Calculated properties

α-cristobalite SiO2(101) surface with a single-silanol density of 4.9 nm⁻², reaction O-H* + VOCl3 → O-VOCl2* + HCl (first ligand exchange), in-plane supercell area 1.63 nm² / ωB97M-V//r2SCAN+rVV10 (remark: not checked against measurements) / precursor-state adsorption energy before reaction (negative = bound) -0.48 eV / reaction energy with both reactants and products at infinite separation -0.10 eV / ΔE_rxn from the separated reactants to the separated products, at the most favourable site found -0.25 eV / pre-desorption reaction energy, from separated reactants to adsorbed products -0.52 eV / desorption energy of the gas-phase product 0.42 eV
NH2/NH-terminated β-Si3N4(0001) (6.0 and 6.0 nm⁻², respectively), etch step (*N)2(*NH)SiF + H2O(g) → (*N)2SiF(OH)···*NH2 (H2O adding across the Si-N back bond (to *NH)), 1.50 nm² slab cell / ωB97M-V//r2SCAN+rVV10 (remark: not checked against measurements) / adsorption energy of the unreacted molecule (negative = exothermic) -0.42 eV / reaction energy ΔEr from the isolated reactants to the product 0.64 eV
clean Si(001)-2×1, with one P atom just under the site, reaction SiH3CH3(g) → SiH2CH3* + H* (dissociative adsorption) at the two atoms of one dimer (bare Si and bare Si), 2.36 nm² cell / r2SCAN+rVV10 (remark: not checked against measurements) / precursor-state adsorption energy before reaction (negative = bound) -0.54 eV / overall reaction energy, from the separated reactants to the product -2.40 eV
H-terminated Si(110) (one H per surface Si atom), etch step (*Si)(*SiH)2SiF + HF(g) → (*Si)(*SiH)SiF2 + *SiH2 (HF breaking the Si-Si chain bond), A_cell = 1.25 nm² / HSE06-D3(BJ)//r2SCAN+rVV10 with a CCSD(T) cluster correction (remark: not checked against measurements) / adsorption energy of the pre-reaction complex (negative if exothermic) -0.25 eV / energy of the product state with respect to the non-interacting reactants -0.33 eV
hydroxylated monoclinic HfO2(-111), with 2.3 terminal OH and 2.3 bridging OH per nm², reaction OH* + EtSH → SEt* + H2O (surface group's replacement), 1.31 nm² cell / RPBE//r2SCAN+rVV10 (remark: not checked against measurements) / precursor-state adsorption energy before reaction (negative = bound) -0.07 eV / reaction energy with both reactants and products at infinite separation 0.41 eV / ΔE_rxn from the separated reactants to the separated products, at the most favourable site found 0.38 eV / pre-desorption reaction energy, from separated reactants to adsorbed products 0.00 eV / desorption energy of the gas-phase product 0.41 eV
α-AlF3(01-12) with one extra AlF3 formula unit, ligand transfer F* + SiCl2(CH3)2 → Cl* + SiFCl(CH3)2, which hands Cl to the added Al atom (originally bonded to 5 F), 1.92 nm² slab cell / rev-vdW-DF2//r2SCAN+rVV10 (remark: not checked against measurements) / adsorption energy of the unreacted molecule (negative = exothermic) -0.79 eV / energy of the separated products relative to the separated reactants -0.11 eV / energy of the adsorbed product state with respect to the separated reactants -1.29 eV / desorption energy of the volatile product 1.18 eV
biaxially strained (−1.5%) clean Ge(001)-(2×1), reaction Ge2H6(g) → GeH3* + GeH3* (dissociative adsorption; the two halves go to facing atoms of two dimer rows) at whichever two nearby dimer atoms give the lowest path (bare Ge and bare Ge), in-plane supercell area 2.48 nm² / r2SCAN+rVV10 (remark: not checked against measurements) / precursor-state adsorption energy before reaction (negative = bound) -0.57 eV / overall reaction energy, from the separated reactants to the product -1.52 eV / reaction energy ΔE, separated reactants → product, at the most favorable site found -1.96 eV
otherwise H-terminated Si(001)-(2×1), reaction PH3(g) → PH2* + H* (dissociative adsorption; PH2 goes to the Si atom and H to the Ge atom) at the two atoms of one dimer (bare Si and bare Ge), in-plane supercell area 2.36 nm² / RPBE//r2SCAN+rVV10 (remark: not checked against measurements) / precursor-state adsorption energy before reaction (negative = bound) -0.63 eV / overall reaction energy, from the separated reactants to the product -1.45 eV
amorphous InGaZnO4 with no terminating surface groups, reaction AlCl3 → AlCl2* + Cl* (dissociative adsorption), A_cell = 1.16 nm² / HSE06-D3(BJ)//r2SCAN+rVV10 (remark: not checked against measurements; one patch of a glass that a learned potential made) / energy of adsorption of the unreacted species (exothermic taken as negative) -3.96 eV / ΔE from reactants at infinite separation to product -4.22 eV
ZnF2 (110) surface, ligand transfer F* + SiHCl(CH3)2 → Cl* + SiHF(CH3)2, which hands Cl to a top Zn atom (originally bonded to 5 F), 1.65 nm² slab cell / r2SCAN+rVV10 (remark: not checked against measurements) / adsorption energy of the unreacted molecule (negative = exothermic) -1.16 eV / energy of the separated products relative to the separated reactants -0.50 eV / energy of the adsorbed product state with respect to the separated reactants -1.15 eV / desorption energy of the volatile product 0.65 eV / reaction energy from the separated reactants to the separated products, in the surface's lowest form found -0.65 eV
hydroxylated α-Al2O3(0001) with 15.3 bridging OH/nm², reaction O-H* + WCl5 → O-WCl4* + HCl (first ligand exchange), in-plane supercell area 1.37 nm² / rev-vdW-DF2//r2SCAN+rVV10 (remark: not checked against measurements) / precursor-state adsorption energy before reaction (negative = bound) -1.39 eV / reaction energy with both reactants and products at infinite separation -1.13 eV
clean GaAs(001) β2(2×4), reaction AsH3(g) → AsH2* + H* (dissociative adsorption; AsH2 goes to the Ga atom and H to the As atom) at a threefold atom at the trench's edge and the dimer atom that it bears (bare Ga and bare As), in-plane supercell area 2.55 nm² / HSE06-D3(BJ)//r2SCAN+rVV10 (remark: not checked against measurements) / precursor-state adsorption energy before reaction (negative = bound) -0.87 eV / overall reaction energy, from the separated reactants to the product -1.17 eV
H-covered GaN(0001), reaction SiH4(g) + H* → SiH3* + H2(g) (exchange with a surface group; the molecule's Si atom gives one of its own H atoms to the leaving group, and takes the surface's) at a surface Ga atom, H on three top atoms in four, 1.05 nm² cell / RPBE//r2SCAN+rVV10 (remark: not checked against measurements) / precursor-state adsorption energy before reaction (negative = bound) -0.03 eV / reaction energy with both reactants and products at infinite separation 0.15 eV / pre-desorption reaction energy, from separated reactants to adsorbed products 0.19 eV / desorption energy of the gas-phase product -0.04 eV
otherwise H-covered Si(001)-2×1, with one C atom just under the site, reaction SiHCl3(g) → SiHCl2* + Cl* (dissociative adsorption) at the two atoms of one dimer (bare Si and bare Si), 2.36 nm² cell / HSE06-D3(BJ)//r2SCAN+rVV10 (remark: not checked against measurements) / precursor-state adsorption energy before reaction (negative = bound) -0.59 eV / overall reaction energy, from the separated reactants to the product -2.86 eV
Ir(111), with a quarter layer of O in fcc hollows (2×2), etch step *Ir + *OH + HF(g) → *Ir-F + H2O(g) (HF turning OH into H2O; once the site has reacted with 1 HF), 1.02 nm² slab cell / RPBE//r2SCAN+rVV10 (remark: not checked against measurements) / adsorption energy of the unreacted molecule (negative = exothermic) -0.02 eV / energy of the separated products relative to the separated reactants -0.02 eV / energy of the adsorbed product state with respect to the separated reactants -0.66 eV / desorption energy of the volatile product 0.64 eV
hydroxylated TiO2 (anatase) (001), 4.7 terminal OH/nm^2, reaction O-H* + ZnEt2 → O-ZnEt* + C2H6 (first ligand exchange), in-plane supercell area 1.28 nm² / rev-vdW-DF2//r2SCAN+rVV10 (remark: not checked against measurements) / precursor-state adsorption energy before reaction (negative = bound) -0.50 eV / reaction energy with both reactants and products at infinite separation -1.64 eV / pre-desorption reaction energy, from separated reactants to adsorbed products -1.80 eV / desorption energy of the gas-phase product 0.16 eV